compound, symmetry, functional, remark, result
NaAgTe, F-43m, PBEsol, -, ΔHf -0.43 eV per atom
TaRh3, P63/mmc, PBEsol, without LO-TO splitting, top zone-centre optical mode 254 cm⁻¹